Calculated properties

## surface reaction MoO₂_ads → MoO_ads + O_ads on Mo(321) with 16.2 × 10¹⁴ cm⁻² of preadsorbed Si, 1.11 nm² of surface per periodic cell
harmonic transition-state theory on optB88-vdW//rev-vdW-DF2 results
remark: the same calculation in rev-vdW-DF2 missed its lab check on clean surfaces' barriers; the surface itself rearranges; the barrier may be far too high, as the path may not begin at the reactant's lowest pose; the saddle has no imaginary mode on a rigid slab
log10 of the forward rate constant in s⁻¹ (200 °C): -2.1
log10 of the forward rate constant in s⁻¹ (300 °C): 0.6
log10 of the forward rate constant in s⁻¹ (400 °C): 2.6

## loss of one H atom from adsorbed NH₃ to the Ru(101̄5) surface, leaving NH₂* and H*
harmonic transition-state theory on RPBE//rev-vdW-DF2 results
log10 of the forward rate constant in s⁻¹ (200 °C): 3.9
log10 of the forward rate constant in s⁻¹ (300 °C): 5.3
log10 of the forward rate constant in s⁻¹ (400 °C): 6.4
log10 of the backward rate constant in s⁻¹ (300 °C, per site at unit coverages): 0.5
log10 of the reaction probability per collision from the gas (300 °C): -3.1